MnSrP2 (space group P4/nmm); DFT-PBE (remark: not the ground state); D(E) averaged from about 0.2 eV below to about 0.2 eV above E_F 0.819 states/eV per atom; max. atomic spin moment m_s 1.878 Bohr magnetons
CsCl-type cobalt monosilicide; DFT (r2SCAN); D(E) averaged from about 0.2 eV below to about 0.2 eV above E_F 0.334 states/eV per atom; average v_F 3.455 10⁵ m/s; spin polarisation of the electronic states near the Fermi level -45.16 %; max. atomic spin moment m_s 0.953 Bohr magnetons
PtTiSSe3 (space group P3m1); DFT (LDA) (remark: doubtful); D(E) averaged from about 0.2 eV below to about 0.2 eV above E_F 0.269 states/eV per atom
TiNb2HfC4 (space group C2/m); DFT-PBEsol; D(E) averaged from about 0.2 eV below to about 0.2 eV above E_F 0.317 states/eV per atom
SbWAs3 (space group R-3c); TPSS; D(E) averaged from about 0.2 eV below to about 0.2 eV above E_F 0.480 states/eV per atom
Sr2NbTiO6 (space group P4/mmm), +4.5% biaxial strain in the (001) plane, other dimensions held; DFT-PBE; D(E) averaged from about 0.2 eV below to about 0.2 eV above E_F 0.235 states/eV per atom
Hg7Pd (space group Pmm2), fixed PdAg7 cell; PW91; D(E) averaged from about 0.2 eV below to about 0.2 eV above E_F 0.257 states/eV per atom
TaBiBa2O6 (space group P4/mmm), pressure: 4 GPa; DFT-PBE; D(E) averaged from about 0.2 eV below to about 0.2 eV above E_F 0.102 states/eV per atom
CoPd (space group R-3m), at 1.5 GPa; DFT (r2SCAN); D(E) averaged from about 0.2 eV below to about 0.2 eV above E_F 0.988 states/eV per atom; average v_F 3.912 10⁵ m/s; spin polarisation of the electronic states near the Fermi level -74.57 %; max. atomic spin moment m_s 2.059 Bohr magnetons [lab value: CoPd (phase not stated) at ambient pressure: ordered moment = 1.97 μB (for Co, neutron diffraction)]
NiPd2CoGe4 (space group Pm), +1.5% [001] uniaxial strain, lateral dimensions fixed; AM05; D(E) averaged from about 0.2 eV below to about 0.2 eV above E_F 0.318 states/eV per atom
ordered Zr0.5Ti0.5Si2 (space group F222); optB88-vdW; D(E) averaged from about 0.2 eV below to about 0.2 eV above E_F 0.354 states/eV per atom
In3Ge2 (space group R-3m); rVV10; D(E) averaged from about 0.2 eV below to about 0.2 eV above E_F 0.489 states/eV per atom